First-principles data

r²SCAN+rVV10 run on alpha-cristobalite SiO2 (101) surface carrying 4.9 × 10¹⁴ single silanols/cm², band of the Si-O stretch of OH bonded to Si (mixed with the bend of OH bonded to Si; motion of the slab's own bonds; the lower in wavenumber of 2 such; 2 modes per cell) at the reacting site after the step O-Hf(C5H5)(OH)2* + H2O → O-Hf(OH)3* + CpH (earlier: HfCp(NMe2)3 binds at O-H and loses NMe2 as HNMe2, then H2O replaces the grafted group's NMe2 with OH, releasing HNMe2 (twice)), supercell cross-section 1.6 nm² (remark: not checked against measurements; the product may have lower forms) finished: I_IR per cell (E ⊥ surface) = 190 km/mol